First-principles data

compound	space group	system	theory	remark	surface energy per unit area [J/m²]
(001) MnP-type NiSi surface	#62	8.4 Å thick film	LDA	doubtful: it includes the strain energy of another functional's geometry	2.22